Computed values

- a-InGaZnO4 (low density, 5.24 g/cc), Zn atom (neighbours O at 1.88 and 1.95 Å; H at 1.75 Å; nearest metal Ga at 2.83 Å; 1.74 Å from the defect) at an O vacancy holding one H (charge 0; as H on metal; the missing O was bonded to 2 In, 1 Ga and 1 Zn; nearest metals Zn at 1.7 Å, Ga at 1.9 Å, In at 2.3 Å, In at 2.6 Å and In at 3.9 Å): DFT (r2SCAN) (remark: a learned potential made the glass; this form is never the stable one in HSE06) atomic s spin population ρ_s in the PAW sphere 0.024 electrons, p-projected spin density integrated over the atomic PAW sphere 0.038 electrons, d contribution to the atomic spin moment inside the PAW sphere 0.012 electrons